According to r2SCAN+rVV10, an Al atom (in C2H6Al; bonded to 2 C, and to Si of the surface) of the adsorbed product of the step Si-H* + AlMe3 → Si-AlMe2* + CH4 on silicon (100) surface in the 2×1 reconstruction with one hydrogen atom bonded to each dimer atom (coverage 0.85 per nm²) (remark: the product may have lower forms) has an Al–C bond length of 1.95 Å, an Al–Si bond length to the surface of 2.45 Å and a Δz above the uppermost heavy atom of the adsorbate-free surface of 2.3 Å.
According to r2SCAN+rVV10, an Al atom (in CH3Al; bonded to C, and to 4 Mo of the surface) of reacted AlHMe2 (split into CH3Al (on Mo), H (on Mo) and CH3 (on Mo)) on pristine Mo(110) (coverage 0.89 per nm²) (remark: other products may be lower) has an Al–C bond length of 1.95 Å, a shortest Al–Mo bond length to the surface of 2.64 Å, a maximum Al–Mo bond distance to the substrate of 3.01 Å and a Δz above the uppermost heavy atom of the adsorbate-free surface of 2.1 Å.
According to r2SCAN+rVV10, an Al atom (in CH3AlCl; bonded to C and Cl, and to 3 Rh of the surface) of reacted AlMe2Cl (split into CH3AlCl (on Rh) and CH3 (on Rh)) on pristine Rh(111) (coverage 1.01 per nm²) (remark: other products may be lower) has an Al–C bond length of 1.95 Å, an Al–Cl bond length of 2.27 Å, a shortest Al–Rh bond length to the surface of 2.41 Å, a maximum Al–Rh bond distance to the substrate of 2.86 Å and a Δz above the uppermost heavy atom of the adsorbate-free surface of 2.1 Å.